hydroxylated (1̄11) face of monoclinic-phase HfO₂ bearing 2.3 terminal and 2.3 bridging OH groups per square nanometer, C atom (in C6H18HfN3; bonded to 3 H and N; one of 6 alike) of the adsorbed product of the step O-H* + HfCp(NMe2)3 → O-Hf(NMe2)3* + CpH, coverage 0.76 × 10¹⁴ cm⁻² / HSE06 ΔSCF on r2SCAN+rVV10 geometries (remark: not checked against measurements; the product may have lower forms) / C 1s core-level shift relative to C bonded to 3 H and one N in gas-phase CpHf(NMe2)3: 0.00 eV
single argon atom on an unsupported h-BN monolayer missing one nitrogen atom, TS for traversing the defect, its two faces distinct once relaxed, one named upper by convention / r2SCAN+rVV10 / distortion energy of the sheet: 5.02 eV / total spin magnetic moment: 1 μB / size of the largest atomic moment that opposes the main one (in its PAW sphere): 0.36 μB / size of the largest atomic moment (in its PAW sphere): 0.37 μB
alpha-MoSi₂ in I4/mmm, #139, Cd_Mo defect / DFT-PBEsol (remark: not checked against measurements) / formation energy change ΔE_form for a -1.5% hydrostatic change in cell volume: 184 meV / formation energy change ΔE_form for a +1.5% hydrostatic change in cell volume: -185 meV / formation energy relative to the unstrained crystal at -2% biaxial strain in the (001) plane: 466 meV / formation energy relative to the unstrained crystal at +2% biaxial strain in the (001) plane: -544 meV / formation energy relative to the unstrained crystal at -1% strain under [100] uniaxial stress: 84 meV / formation energy relative to the unstrained crystal at +1% strain under [100] uniaxial stress: -103 meV
transition state in the aqueous cleavage of the Ge-Ge bond of GeH(GeH3)(SiH3)-GeH3 (a cluster model of SiGe) by HF2⁻, 3 further explicit waters, etchant at 1 mol/L, direct path with no adduct; at this point: Ge-F forms, Ge-Ge breaks and H transfer / ωB97M-V/SMD//B3LYP-D4 / Ge–Ge(leaving group) Wiberg bond index: 0.08 / IAO charge on the central Ge atom: 0.52 e / net atomic charge of the leaving Ge from IAO population analysis: -0.22 e / Wiberg bond index of the forming Ge–F bond: 0.52